DFT results

formula  space group  method  imaginary dielectric function ε$_{2}$ (interband only) at 3 eV  imaginary dielectric function ε$_{2}$ (interband only) at 5 eV
Zr$_{3}$C$_{2}$Bi  #194  DFT (r2SCAN)  13  10